Calculated properties

Cu3AsS4 (Pmn21)
functional: PBEsol
DOS near E_F (about ±0.4 eV): 0.211 states/eV per atom

monoclinic MoNbS4 (Pm)
functional: HSE06+D3(BJ)
DOS near E_F (about ±0.4 eV): 0.341 states/eV per atom

trigonal Nb2TiPtS8 (P3m1), +1.2% equibiaxial strain in (0001)
functional: r2SCAN+D3(BJ)
DOS near E_F (about ±0.4 eV): 0.391 states/eV per atom
strain energy: 3.483 meV atom⁻¹
avg. in-plane stress (+ = tension): 2.285 GPa

orthorhombic Ir2SrGe2 (Fmmm)
functional: PBEsol
DOS near E_F (about ±0.4 eV): 0.291 states/eV per atom
Γ-point frequency of the computational cell's topmost phonon branch: 251.8 cm^-1

orthorhombic RuMoCr (Imma)
functional: revTPSS
DOS near E_F (about ±0.4 eV): 0.789 states/eV per atom

monoclinic Mg2LaAs2 (C2/m)
functional: r²SCAN
DOS near E_F (about ±0.4 eV): 0.339 states/eV per atom

hexagonal WN (P63mc)
functional: BLYP
DOS near E_F (about ±0.4 eV): 0.396 states/eV per atom

hexagonal Al3NiTa2 (P63/mmc)
functional: HSEsol+SOC
DOS near E_F (about ±0.4 eV): 0.303 states/eV per atom